{"formula": "Si–O bond cleavage in Si(OSiH₃)₂(OCH₃)-OSiH₃ (a cluster model of SiO₂) by HF together with H₃O⁺ in aqueous solution", "case": "3 extra explicit H2O, [preassociated etchant] = 1 M, associative mechanism", "xc": "LC-ωPBE-D3(BJ)/SMD//B3LYP-D4", "remark": "this method missed its lab check", "activation free energy at 25 °C (largest rise from the reactants or any earlier minimum) [kJ/mol]": 67.0, "decadic logarithm of the Eyring–Polanyi rate per bond in s⁻¹ at 25 °C with the pre-formed etchant complex at 1 mol dm⁻³": 1.0}
{"formula": "aqueous cleavage of the Ge-Si bond of Ge(OSiH3)(SiH3)2-SiH3 (a cluster model of SiGe under its native oxide) by water", "case": "neat H₂O, direct path not via an adduct, 3 added explicit H₂O", "xc": "LC-ωPBE-D3(BJ)/SMD//B3LYP-D4", "remark": "this method missed its lab check; ωB97M-V's barriers for Ge and SiGe are far above those from measured etch rates", "activation free energy at 25 °C (largest rise from the reactants or any earlier minimum) [kJ/mol]": 173.3, "log₁₀(k_TST/s⁻¹) per bond (pure H₂O, 25 °C)": -17.6}
{"formula": "HF-mediated Ga–As bond scission in the GaAs model cluster GaCl₂(H₂O)-AsH₂ in water", "case": "plus 3 explicit H2O, etchant conc. 1 M, route beginning with attachment of the incoming group to the metal", "xc": "LC-ωPBE-D3(BJ)/SMD//B3LYP-D4", "remark": "this method missed its lab check; the metal has fewer neighbors than in many solids, so may react far more easily than its film; the metal may hold too few waters; ωB97M-V's barriers on metals are below measured ones", "activation free energy at 25 °C (largest rise from the reactants or any earlier minimum) [kJ/mol]": 35.7, "log10 of the Eyring rate constant per bond (s⁻¹) at 25 °C and 1 M etchant": 6.5}
{"formula": "HBr-mediated Al–Sb bond scission in the AlSb model cluster Al(OH)₂(H₂O)-SbH₂ in water", "case": "microsolvated by 3 additional waters, 1 M etchant with its components preassociated, direct no-adduct channel other than the lowest identified", "xc": "ωB97M-V/C-PCM//B3LYP-D4", "remark": "this method missed its lab check; the metal has fewer neighbors than in many solids, so may react far more easily than its film; the metal may hold too few waters; ωB97M-V's barriers on metals are below measured ones", "activation free energy at 25 °C (largest rise from the reactants or any earlier minimum) [kJ/mol]": 67.0}
{"formula": "Si–Si bond rupture on H₂O attack in aqueous medium (silicon represented by the cluster Si(OH)₃–SiH₃)", "case": "no further explicit waters, etchant at 1 mol/L, direct path with no adduct", "xc": "PBE0-D3(BJ)/SMD//B3LYP-D4", "remark": "this method missed its lab check", "activation free energy at 25 °C (largest rise from the reactants or any earlier minimum) [kJ/mol]": 148.5, "log₁₀(k_TST/s⁻¹) per bond (pure H₂O, 25 °C)": -13.2}
{"formula": "the aqueous cleavage of the Si-O bond of Si(OH)F2-OSiH3 (a cluster model of SiO2) by HF2⁻", "case": "2 further explicit waters, etchant at 1 mol/L, an alternative to the lowest path found, associative path", "xc": "ωB97M-V/C-PCM//B3LYP-D4", "remark": "this method missed its lab check", "activation free energy at 25 °C (largest rise from the reactants or any earlier minimum) [kJ/mol]": 43.6}
{"formula": "Ge–O bond cleavage in Ge(OH)₃-OGe(OH)₃ (GeO₂ cluster model) by two HF molecules in aqueous solution", "case": "3 extra explicit H2O, [preassociated etchant] = 1 M, associative mechanism", "xc": "LC-ωPBE-D3(BJ)/SMD//B3LYP-D4", "remark": "this method missed its lab check", "activation free energy at 25 °C (largest rise from the reactants or any earlier minimum) [kJ/mol]": 39.8, "decadic logarithm of the Eyring–Polanyi rate per bond in s⁻¹ at 25 °C with the pre-formed etchant complex at 1 mol dm⁻³": 5.8}
{"formula": "aqueous cleavage of the Si-O bond of Si(OSiH3)2(SiH3)-OSiH3 (a cluster model of silicon's native oxide) by HF2⁻", "case": "3 extra explicit H2O, [etchant] = 1 M, associative pathway", "xc": "ωB97M-V/SMD//B3LYP-D4", "remark": "this method missed its lab check", "activation free energy at 25 °C (largest rise from the reactants or any earlier minimum) [kJ/mol]": 51.3, "log10 of the Eyring rate constant per bond (s⁻¹) at 25 °C and 1 M etchant": 3.8, "dilute-limit log k at 25 °C (k = second-order Eyring rate constant per bond in M⁻¹ s⁻¹)": 3.8}
{"formula": "the aqueous cleavage of the Si-H bond of Si(SiH3)(OH)2-H (a cluster model of silicon) by F⁻", "case": "3 further explicit waters, etchant at 1 mol/L, associative path", "xc": "PBE0-D3(BJ)/SMD//B3LYP-D4", "remark": "this method missed its lab check", "activation free energy at 25 °C (largest rise from the reactants or any earlier minimum) [kJ/mol]": 65.5, "log10 of the Eyring rate constant per bond (s⁻¹) at 25 °C and 1 M etchant": 1.3}
{"formula": "the aqueous cleavage of the Si-O bond of Si(OH)-O at a corner of the prism Si6O9, on the edge between its two triangles, whose other corners bear H (a cluster model of SiO2) by acid hydrolysis with H3O⁺", "case": "3 further explicit waters, etchant at 1 mol/L, an alternative to the lowest path found, associative path", "xc": "LC-ωPBE-D3(BJ)/SMD//B3LYP-D4", "remark": "this method missed its lab check; probably too high, as the hydronium must stay beside the bond", "activation free energy at 25 °C (largest rise from the reactants or any earlier minimum) [kJ/mol]": 104.4}
{"formula": "Cl⁻ attack on a Zr(OH)₃-OZr(OH)₃ cluster representing ZrO₂ with Zr–O bond rupture in aqueous medium", "case": "plus 3 explicit H2O, etchant conc. 1 M, route beginning with attachment of the incoming group to the metal", "xc": "r2SCAN-D4/SMD//B3LYP-D4", "remark": "this method missed its lab check; the metal has fewer neighbors than in many solids, so may react far more easily than its film; the metal may hold too few waters; ωB97M-V's barriers on metals are below measured ones; forms with a further bridge, which can be much lower, were left out", "activation free energy at 25 °C (largest rise from the reactants or any earlier minimum) [kJ/mol]": 46.7, "log10 of the Eyring rate constant per bond (s⁻¹) at 25 °C and 1 M etchant": 4.6}
{"formula": "the aqueous cleavage of the Ge-Ge bond of GeF3-GeH3 (a cluster model of germanium) by OH⁻", "case": "3 further explicit waters, etchant at 1 mol/L, associative path", "xc": "ωB97M-V/C-PCM//B3LYP-D4", "remark": "this method missed its lab check; ωB97M-V's barriers for Ge and SiGe are far above those from measured etch rates", "activation free energy at 25 °C (largest rise from the reactants or any earlier minimum) [kJ/mol]": 128.2, "log10 of the Eyring rate constant per bond (s⁻¹) at 25 °C and 1 M etchant": -9.7}
{"formula": "H₃PO₄-mediated Ga–N bond scission in the GaN model cluster Ga(OH)₂(H₂O)-NHGa(OH)₂(H₂O) in water", "case": "plus 3 explicit H2O, etchant conc. 1 M, route beginning with attachment of the incoming group to the metal", "xc": "ωB97M-V/SMD//B3LYP-D4", "remark": "this method missed its lab check; the metal has fewer neighbors than in many solids, so may react far more easily than its film; the metal may hold too few waters; ωB97M-V's barriers on metals are below measured ones; forms with a further bridge, which can be much lower, were left out", "activation free energy at 25 °C (largest rise from the reactants or any earlier minimum) [kJ/mol]": 69.5, "log10 of the Eyring rate constant per bond (s⁻¹) at 25 °C and 1 M etchant": 0.6}
{"formula": "aqueous oxidation of the Si-Si bond of SiH2(OH)-Si(GeH3)3 (a cluster model of SiGe) by HO2⁻", "case": "stepwise oxidative pathway, 1 M etchant, 3 added explicit waters", "xc": "LC-ωPBE-D3(BJ)/SMD//B3LYP-D4", "remark": "this method missed its lab check", "activation free energy at 25 °C (largest rise from the reactants or any earlier minimum) [kJ/mol]": 45.1, "log10 of the Eyring rate constant per bond (s⁻¹) at 25 °C and 1 M etchant": 4.9}
{"formula": "the aqueous cleavage of the Si-O bond of Si(OH)3-OSiH3 (a cluster model of SiO2) by HF with H3O⁺", "case": "3 further explicit waters, etchant at 1 mol/L, its parts already together, associative path", "xc": "r2SCAN-D4/SMD//B3LYP-D4", "remark": "this method missed its lab check", "activation free energy at 25 °C (largest rise from the reactants or any earlier minimum) [kJ/mol]": 60.1, "decadic logarithm of the Eyring–Polanyi rate per bond in s⁻¹ at 25 °C with the pre-formed etchant complex at 1 mol dm⁻³": 2.3}
{"formula": "Si–O bond-breaking reaction of the HF₂⁻ anion with the zirconium silicate cluster Si(OH)₃-OZr(OH)₃ in water", "case": "3 extra explicit H2O, [etchant] = 1 M, associative pathway", "xc": "r2SCAN-D4/SMD//B3LYP-D4", "remark": "this method missed its lab check; the metal has fewer neighbors than in many solids, so may react far more easily than its film; the metal may hold too few waters; forms with a further bridge, which can be much lower, were left out", "activation free energy at 25 °C (largest rise from the reactants or any earlier minimum) [kJ/mol]": 47.0, "log10 of the Eyring rate constant per bond (s⁻¹) at 25 °C and 1 M etchant": 4.6}
{"formula": "breaking of the silicon–germanium bond of Si(OSiH₃)(GeH₃)₂-GeH₃, a cluster mimicking SiGe covered by its native oxide, by the OH⁻ ion in water", "case": "3 extra explicit H2O, [etchant] = 1 M, associative pathway", "xc": "ωB97M-V/SMD//B3LYP-D4", "remark": "this method missed its lab check; rough, as its top isn't a saddle; ωB97M-V's barriers for Ge and SiGe are far above those from measured etch rates", "activation free energy at 25 °C (largest rise from the reactants or any earlier minimum) [kJ/mol]": 34.5, "log10 of the Eyring rate constant per bond (s⁻¹) at 25 °C and 1 M etchant": 6.8}
{"formula": "aqueous cleavage of the Si-N bond of Si(NH2)3-NHSiH3 (a cluster model of silicon nitride) by acetic acid", "case": "3 extra explicit H2O, [etchant] = 1 M, associative pathway", "xc": "PBE0-D3(BJ)/SMD//B3LYP-D4", "remark": "this method missed its lab check; probably overstates the barrier, as another protonated group would leave first; ωB97M-V's Si-N barriers are far below those from measured etch rates", "largest free energy barrier at 25 °C measured from the reactants or any preceding on- or off-pathway minimum [kJ/mol]": 89.0, "log10 of the Eyring rate constant per bond (s⁻¹) at 25 °C and 1 M etchant": -2.8}
{"formula": "aqueous cleavage of the Si-O bond of Si(OH)2-O in the ring Si(OH)2O(Si(OH)2O)3 (a cluster model of SiO2) by HF", "case": "3 additional explicit H₂O, etchant at 1 mol L⁻¹, alternative pathway (associative) rather than the lowest found", "xc": "PBE0-D3(BJ)/SMD//B3LYP-D4", "remark": "this method missed its lab check", "activation free energy at 25 °C (largest rise from the reactants or any earlier minimum) [kJ/mol]": 58.0}
{"formula": "F⁻ attack on a Si(OH)₃-OSiH₃ cluster representing SiO₂ with Si–O bond rupture in aqueous medium", "case": "1 further explicit water, etchant at 1 mol/L, associative path", "xc": "ωB97M-V/SMD//B3LYP-D4", "remark": "this method missed its lab check; with so few waters the separated reactants lie too high, so the etchant seems too reactive", "activation free energy at 25 °C (largest rise from the reactants or any earlier minimum) [kJ/mol]": 39.7, "log10 of the Eyring rate constant per bond (s⁻¹) at 25 °C and 1 M etchant": 5.8, "dilute-limit log k at 25 °C (k = second-order Eyring rate constant per bond in M⁻¹ s⁻¹)": 9.1}
{"formula": "the aqueous cleavage of the Si-N bond of Si(OH)3-NHSiH3 (a cluster model of silicon nitride) by HF2⁻", "case": "3 further explicit waters, etchant at 1 mol/L, an alternative to the lowest path found, associative path", "xc": "r2SCAN-D4/SMD//B3LYP-D4", "remark": "this method missed its lab check; ωB97M-V's Si-N barriers are far below those from measured etch rates", "activation free energy at 25 °C (largest rise from the reactants or any earlier minimum) [kJ/mol]": 55.1}
{"formula": "the aqueous cleavage of the Si-O bond of Si(OH)3-OZr(OH)3 (a cluster model of a silicate of Zr) by HF with H3O⁺", "case": "3 further explicit waters, etchant at 1 mol/L, its parts already together, associative path", "xc": "ωB97M-V/SMD//B3LYP-D4", "remark": "this method missed its lab check; the metal has fewer neighbors than in many solids, so may react far more easily than its film; the metal may hold too few waters; forms with a further bridge, which can be much lower, were left out", "activation free energy at 25 °C (largest rise from the reactants or any earlier minimum) [kJ/mol]": 48.4, "decadic logarithm of the Eyring–Polanyi rate per bond in s⁻¹ at 25 °C with the pre-formed etchant complex at 1 mol dm⁻³": 4.3}
{"formula": "reaction of NH₂OH, via its O atom, with the SnO₂ cluster model Sn(OH)₃-OSn(OH)₃ that breaks the Sn–O bond in aqueous solution", "case": "alternative path (not the lowest found) with the incoming ligand adding to the metal first, 3 extra explicit waters, 1 M etchant", "xc": "ωB97M-V/C-PCM//B3LYP-D4", "remark": "this method missed its lab check; the metal has fewer neighbors than in many solids, so may react far more easily than its film; the metal may hold too few waters; ωB97M-V's barriers on metals are below measured ones; forms with a further bridge, which can be much lower, were left out", "activation free energy at 25 °C (largest rise from the reactants or any earlier minimum) [kJ/mol]": 72.1}
{"formula": "aqueous oxidation of the Si-Si bond of SiH3-SiH3 (a cluster model of silicon) by HO2⁻", "case": "1 M etchant, 3 extra explicit solvent waters, competing path to the lowest found, oxidation in multiple steps", "xc": "r2SCAN-D4/SMD//B3LYP-D4", "remark": "this method missed its lab check", "activation free energy at 25 °C (largest rise from the reactants or any earlier minimum) [kJ/mol]": 30.2}
{"formula": "Si-N cleavage reaction in silicon nitride wet etching by aqueous OH⁻ (model cluster Si(NH₂)₂(OH)-NHSiH₃)", "case": "1 further explicit water, etchant at 1 mol/L, associative path", "xc": "r2SCAN-D4/SMD//B3LYP-D4", "remark": "this method missed its lab check; with so few waters the separated reactants lie too high, so the etchant seems too reactive; ωB97M-V's Si-N barriers are far below those from measured etch rates", "activation free energy at 25 °C (largest rise from the reactants or any earlier minimum) [kJ/mol]": 53.5, "log10 of the Eyring rate constant per bond (s⁻¹) at 25 °C and 1 M etchant": 3.4}
{"formula": "reaction in water in which H₂SO₅ oxidizes the Si–H bond of SiH(SiH₃)₂–H (a molecular model of silicon)", "case": "3 additional explicit water molecules, 1 M preassociated etchant, single-step oxidation", "xc": "ωB97M-V/SMD//B3LYP-D4", "remark": "this method missed its lab check; B3LYP-D4 and ωB97M-V disagree, so the saddle may be misplaced; probably too high, as this functional overestimates saddles with a long O-O bond", "activation free energy at 25 °C (largest rise from the reactants or any earlier minimum) [kJ/mol]": 144.9, "decadic logarithm of the Eyring–Polanyi rate per bond in s⁻¹ at 25 °C with the pre-formed etchant complex at 1 mol dm⁻³": -12.6}
{"formula": "Si–N bond cleavage in Si(CH₃)(NH₂)₂-NHSiH₃ (a cluster model of SiCN) by HF together with H₃O⁺ in aqueous solution", "case": "3 extra explicit H2O, [preassociated etchant] = 1 M, associative mechanism", "xc": "ωB97M-V/SMD//B3LYP-D4", "remark": "this method missed its lab check; probably overstates the barrier, as another protonated group would leave first; another path, with a much lower barrier, may be taken instead; ωB97M-V's Si-N barriers are far below those from measured etch rates", "activation free energy at 25 °C (largest rise from the reactants or any earlier minimum) [kJ/mol]": 52.0, "decadic logarithm of the Eyring–Polanyi rate per bond in s⁻¹ at 25 °C with the pre-formed etchant complex at 1 mol dm⁻³": 3.7}
{"formula": "cleavage of the Si-N bond in SiH(NH₂)₂-NHSiH₃ (a model cluster for hydrogen-rich silicon nitride or polysilazane) by aqueous H₃PO₄", "case": "3 additional explicit H₂O, etchant at 1 mol L⁻¹, alternative pathway (associative) rather than the lowest found", "xc": "PBE0-D3(BJ)/SMD//B3LYP-D4", "remark": "this method missed its lab check; ωB97M-V's Si-N barriers are far below those from measured etch rates", "activation free energy at 25 °C (largest rise from the reactants or any earlier minimum) [kJ/mol]": 32.1}
{"formula": "splitting of SiF₃–CH₃ (a cluster mimicking low-k organosilica) at the Si–C bond by F⁻ in water", "case": "3 additional explicit H₂O, etchant at 1 mol L⁻¹, alternative pathway (associative) rather than the lowest found", "xc": "ωB97M-V/C-PCM//B3LYP-D4", "remark": "this method missed its lab check; rough, as a constrained structure stands in for a saddle", "activation free energy at 25 °C (largest rise from the reactants or any earlier minimum) [kJ/mol]": 127.5}
{"formula": "reaction in which H₃PO₄ cleaves the B–O bond of the borosilicate glass model fragment B(OH)₂-OSi(OH)₃ in an aqueous medium", "case": "2 extra explicit H2O, [etchant] = 1 M, associative pathway", "xc": "PBE0-D3(BJ)/SMD//B3LYP-D4", "remark": "this method missed its lab check", "activation free energy at 25 °C (largest rise from the reactants or any earlier minimum) [kJ/mol]": 52.3, "log10 of the Eyring rate constant per bond (s⁻¹) at 25 °C and 1 M etchant": 3.6}
{"formula": "low-k OSG Si-O scission by 2 HF (aqueous, cluster model Si(OSiH₃)₂(CH₃)-OSiH₃)", "case": "direct mechanism with no adduct intermediate, 3 additional explicit waters, preformed etchant complex at 1 mol/L", "xc": "ωB97M-V/SMD//B3LYP-D4", "remark": "this method missed its lab check", "activation free energy at 25 °C (largest rise from the reactants or any earlier minimum) [kJ/mol]": 75.3, "decadic logarithm of the Eyring–Polanyi rate per bond in s⁻¹ at 25 °C with the pre-formed etchant complex at 1 mol dm⁻³": -0.4}
{"formula": "aqueous oxidation of the Si-P bond of SiH2(OH)-PH2 (a cluster model of phosphorus-doped silicon) by H2O2", "case": "1 M etchant, 3 extra explicit solvent waters, competing path to the lowest found, oxidation in multiple steps", "xc": "ωB97M-V/C-PCM//B3LYP-D4", "remark": "this method missed its lab check; probably too high, as this functional overestimates saddles with a long O-O bond", "activation free energy at 25 °C (largest rise from the reactants or any earlier minimum) [kJ/mol]": 121.7}